First-principles data

honeycomb layered Na₃SbCo₂O₆(010) (13.6 Å thin film) was studied in BLYP, where its net magnetization equals 0.50 Bohr magnetons per atom.

Ni₅Si(010) (Cmmm) (20.4 Å thin film) was studied in PBEsol, where its net magnetization equals 0.11 Bohr magnetons per atom.

Within r2SCAN, the (100) surface of Cs2AuMnBr6 (I4/mmm) (11.6 Å film) is found to have a net magnetization of 0.40 Bohr magnetons per atom.

Na₂IrO₄(001) (C2/m) (10.4 Å thin film) was studied in vdW-DF-cx, where its net magnetization equals 0.14 Bohr magnetons per atom.

Within PBEsol, CrAg₈(001) (I4/mmm) (4.1 Å thin film) is found to have a net magnetization of 0.52 Bohr magnetons per atom.

A (100)-cut slab of Sc₂Co₂Zn (thickness: approx. 10 Å, indexing: ordered cell, substitution: Mn for outermost Co) was studied in PBEsol, where its net magnetization equals 0.41 Bohr magnetons per atom.

NiGaF₆(101̄0) (R3̄) (7.1 Å thin film) was studied in LDA, where its net magnetization equals 0.23 Bohr magnetons per atom.

Within HSE06, K₃CrH₆(110) (Fm3̄m) (5.9 Å thin film) is found to have a net magnetization of 0.30 Bohr magnetons per atom.